Calculations on adsorbed HfBr3 on the silicon-terminated (210) surface of HfSi (indexed with b < c < a) with rev-vdW-DF2 yield a nearest surface Si distance from adsorbate Hf of 2.63 Å, a shortest Hf(adsorbate)–Hf(surface) bond length of 3.32 Å, a nearest surface Hf distance from adsorbate Br of 2.78 Å and a longest Hf–Br bond in the adsorbed species of 2.61 Å.